DFT results

Task: estimate the GFN1-xTB (tight binding) result for trigonal GeSn₁₀C (space group #156) (remark: without LO-TO splitting).
Answer: highest zone-center phonon frequency 570 cm-1